Sn4GeTe5 (space group I4) by LDA → mean atomic volume 30 Å³ per atom
Ta3MoAsP3 (space group Amm2) by PBEsol (remark: without LO-TO splitting) → maximum zone-center phonon frequency (no LO-TO splitting) 410 cm^-1
trigonal BaSi2 (space group P-3m1), -2.4% [11-20] uniaxial strain, lateral dimensions fixed by r2SCAN → λ 0.346, electron MFP at room temperature 9.310 nm
Cs2KNaOI2 (space group Immm), -1.2% (001) biaxial strain by N12 → calculated E_g (direct) 1.671 eV